## Y3NiAl3Ge2 (P-62m, no. 189), r2SCAN-relaxed structure
r2SCAN + SOC results
product ρλ of resistivity and mean free path (constant mean free path, along a): 19.4 ×10⁻¹⁶ Ω m²
product ρλ of resistivity and mean free path (constant mean free path, along c): 30.7 ×10⁻¹⁶ Ω m²
product ρλ of resistivity and mean free path (constant mean free path, from the conductivity's mean over directions): 22.1 ×10⁻¹⁶ Ω m²

## titanium tin carbide MAX phase (P6_3/mmc, no. 194)
r2SCAN + SOC results
remark: not checked against measurements
product ρλ of resistivity and mean free path (constant mean free path, along a): 10.4 ×10⁻¹⁶ Ω m²
product ρλ of resistivity and mean free path (constant mean free path, along c): 28.2 ×10⁻¹⁶ Ω m²
product ρλ of resistivity and mean free path (constant mean free path, averaged over directions): 13.2 ×10⁻¹⁶ Ω m²

## W2CoB2 (Immm, no. 71), r²SCAN geometry, a < b < c setting
r2SCAN + SOC results
product ρλ of resistivity and mean free path (constant mean free path, along a): 10.8 ×10⁻¹⁶ Ω m²
product ρλ of resistivity and mean free path (constant mean free path, along b): 8.76 ×10⁻¹⁶ Ω m²
product ρλ of resistivity and mean free path (constant mean free path, along c): 15.2 ×10⁻¹⁶ Ω m²
product ρλ of resistivity and mean free path (constant mean free path, from the conductivity's mean over directions): 11.0 ×10⁻¹⁶ Ω m²

## AgInSe2 (silver indium selenide) (R-3m, no. 166), r2SCAN-relaxed structure
r2SCAN + SOC results
remark: it has a gap, or nearly one, in some functional, so may be no metal; the lattice has imaginary phonons at 295 K in one or more functionals
product ρλ of resistivity and mean free path (constant mean free path, along a): 138 ×10⁻¹⁶ Ω m²
product ρλ of resistivity and mean free path (constant mean free path, along c): 90.9 ×10⁻¹⁶ Ω m²
product ρλ of resistivity and mean free path (constant mean free path, from the conductivity's mean over directions): 118 ×10⁻¹⁶ Ω m²

## tetragonal WSi2 (I4/mmm), r2SCAN structure
r2SCAN + SOC results
product ρλ of resistivity and mean free path (constant mean free path, along a): 57.6 ×10⁻¹⁶ Ω m²
product ρλ of resistivity and mean free path (constant mean free path, along c): 45.7 ×10⁻¹⁶ Ω m²
product ρλ of resistivity and mean free path (constant mean free path, from the conductivity's mean over directions): 53.0 ×10⁻¹⁶ Ω m²

## Pd5Bi2 (C2/m, no. 12), r2SCAN-optimized geometry with lattice parameters b < c < a
r2SCAN meta-GGA results
product ρλ of resistivity and mean free path (constant mean free path, from the conductivity's mean over directions): 18.6 ×10⁻¹⁶ Ω m²

## HfRhSn (P-62m, no. 189), r2SCAN-relaxed structure
DFT (PBEsol) results
product ρλ of resistivity and mean free path (constant mean free path, along a): 244 ×10⁻¹⁶ Ω m²
product ρλ of resistivity and mean free path (constant mean free path, along c): 10.6 ×10⁻¹⁶ Ω m²
product ρλ of resistivity and mean free path (constant mean free path, from the conductivity's mean over directions): 29.3 ×10⁻¹⁶ Ω m²

## rutile TaO2 (P42/mnm), r2SCAN structure
LAK results
remark: the lattice has imaginary phonons at 295 K in one or more functionals
product ρλ of resistivity and mean free path (constant mean free path, along a): 24.6 ×10⁻¹⁶ Ω m²
product ρλ of resistivity and mean free path (constant mean free path, along c): 6.49 ×10⁻¹⁶ Ω m²
product ρλ of resistivity and mean free path (constant mean free path, from the conductivity's mean over directions): 12.8 ×10⁻¹⁶ Ω m²

## LuAuSi (P-6m2, no. 187), r2SCAN-relaxed structure
r2SCAN + SOC results
product ρλ of resistivity and mean free path (constant mean free path, along a): 66.7 ×10⁻¹⁶ Ω m²
product ρλ of resistivity and mean free path (constant mean free path, along c): 67.3 ×10⁻¹⁶ Ω m²
product ρλ of resistivity and mean free path (constant mean free path, from the conductivity's mean over directions): 66.9 ×10⁻¹⁶ Ω m²

## C15 TaV2 (Fd-3m), r2SCAN structure
LAK results
product ρλ of resistivity and mean free path (constant mean free path): 10.9 ×10⁻¹⁶ Ω m²

## hcp Ca (P63/mmc)
r2SCAN + SOC results
remark: not checked against measurements
product ρλ of resistivity and mean free path (constant mean free path, along a): 17.8 ×10⁻¹⁶ Ω m²
product ρλ of resistivity and mean free path (constant mean free path, along c): 14.2 ×10⁻¹⁶ Ω m²
product ρλ of resistivity and mean free path (constant mean free path, averaged over directions): 16.4 ×10⁻¹⁶ Ω m²

## TaRuP (Pnma, no. 62), r2SCAN cell and atomic positions, with c > a > b
LAK results
product ρλ of resistivity and mean free path (constant mean free path, along a): 36.3 ×10⁻¹⁶ Ω m²
product ρλ of resistivity and mean free path (constant mean free path, along b): 33.3 ×10⁻¹⁶ Ω m²
product ρλ of resistivity and mean free path (constant mean free path, along c): 63.5 ×10⁻¹⁶ Ω m²
product ρλ of resistivity and mean free path (constant mean free path, from the conductivity's mean over directions): 40.9 ×10⁻¹⁶ Ω m²

## SrZnSb2 (Pnma, no. 62), r2SCAN-optimized geometry with lattice parameters b < c < a
r2SCAN + SOC results
remark: without dispersion, so weakly bound layers or chains may lie too far apart; its Fermi surface is small, so slight doping could change this greatly
product ρλ of resistivity and mean free path (constant mean free path, along a): 444 ×10⁻¹⁶ Ω m²
product ρλ of resistivity and mean free path (constant mean free path, along b): 464 ×10⁻¹⁶ Ω m²
product ρλ of resistivity and mean free path (constant mean free path, along c): 517 ×10⁻¹⁶ Ω m²
product ρλ of resistivity and mean free path (constant mean free path, from the conductivity's mean over directions): 473 ×10⁻¹⁶ Ω m²

## TiNi2Cu (Pmmn, no. 59), cell chosen so that a < b
HSE06 hybrid DFT results
remark: not checked against measurements
product ρλ of resistivity and mean free path (constant mean free path, along a): 9.58 ×10⁻¹⁶ Ω m²
product ρλ of resistivity and mean free path (constant mean free path, along b): 9.58 ×10⁻¹⁶ Ω m²
product ρλ of resistivity and mean free path (constant mean free path, along c): 23.4 ×10⁻¹⁶ Ω m²
product ρλ of resistivity and mean free path (constant mean free path, averaged over directions): 11.9 ×10⁻¹⁶ Ω m²

## KBi2 (Fd-3m), r2SCAN structure
r2SCAN + SOC results
remark: without dispersion, so weakly bound layers or chains may lie too far apart
product ρλ of resistivity and mean free path (constant mean free path): 20.9 ×10⁻¹⁶ Ω m²

## BaRh2Si2 (P2_1/c, no. 14), r2SCAN-optimized geometry with lattice parameters b < c < a
LAK results
product ρλ of resistivity and mean free path (constant mean free path, from the conductivity's mean over directions): 35.6 ×10⁻¹⁶ Ω m²

## A15 Zr3Au, r2SCAN-relaxed structure
r2SCAN + SOC results
product ρλ of resistivity and mean free path (constant mean free path): 14.4 ×10⁻¹⁶ Ω m²

## ZrVP (Pnma, no. 62), r2SCAN cell and atomic positions, with c > a > b
LAK results
product ρλ of resistivity and mean free path (constant mean free path, along a): 21.4 ×10⁻¹⁶ Ω m²
product ρλ of resistivity and mean free path (constant mean free path, along b): 26.3 ×10⁻¹⁶ Ω m²
product ρλ of resistivity and mean free path (constant mean free path, along c): 22.6 ×10⁻¹⁶ Ω m²
product ρλ of resistivity and mean free path (constant mean free path, from the conductivity's mean over directions): 23.3 ×10⁻¹⁶ Ω m²

## FeB-type titanium monoboride
RPBE results
remark: not checked against measurements
product ρλ of resistivity and mean free path (constant mean free path, along a): 18.1 ×10⁻¹⁶ Ω m²
product ρλ of resistivity and mean free path (constant mean free path, along b): 6.12 ×10⁻¹⁶ Ω m²
product ρλ of resistivity and mean free path (constant mean free path, along c): 15.8 ×10⁻¹⁶ Ω m²
product ρλ of resistivity and mean free path (constant mean free path, averaged over directions): 10.6 ×10⁻¹⁶ Ω m²

## Y5Ir2 (C2/c, no. 15), r2SCAN-optimized geometry with lattice parameters b < c < a
r2SCAN meta-GGA results
product ρλ of resistivity and mean free path (constant mean free path, from the conductivity's mean over directions): 31.0 ×10⁻¹⁶ Ω m²

## LaPd (Cmcm, no. 63), r2SCAN-relaxed structure, a < c < b
LAK results
product ρλ of resistivity and mean free path (constant mean free path, along a): 13.0 ×10⁻¹⁶ Ω m²
product ρλ of resistivity and mean free path (constant mean free path, along b): 17.5 ×10⁻¹⁶ Ω m²
product ρλ of resistivity and mean free path (constant mean free path, along c): 9.38 ×10⁻¹⁶ Ω m²
product ρλ of resistivity and mean free path (constant mean free path, from the conductivity's mean over directions): 12.5 ×10⁻¹⁶ Ω m²

## YNi4As2 (P42/mnm), r2SCAN structure
r2SCAN meta-GGA results
product ρλ of resistivity and mean free path (constant mean free path, along a): 21.5 ×10⁻¹⁶ Ω m²
product ρλ of resistivity and mean free path (constant mean free path, along c): 11.7 ×10⁻¹⁶ Ω m²
product ρλ of resistivity and mean free path (constant mean free path, from the conductivity's mean over directions): 16.8 ×10⁻¹⁶ Ω m²

## B2 RuAl (Pm-3m), r2SCAN structure
HSE06 hybrid DFT results
product ρλ of resistivity and mean free path (constant mean free path): 5.80 ×10⁻¹⁶ Ω m²

## La3Cu4P4O2 (I4/mmm, no. 139), r2SCAN-relaxed structure
r2SCAN + SOC results
product ρλ of resistivity and mean free path (constant mean free path, along a): 24.3 ×10⁻¹⁶ Ω m²
product ρλ of resistivity and mean free path (constant mean free path, along c): 138 ×10⁻¹⁶ Ω m²
product ρλ of resistivity and mean free path (constant mean free path, from the conductivity's mean over directions): 33.5 ×10⁻¹⁶ Ω m²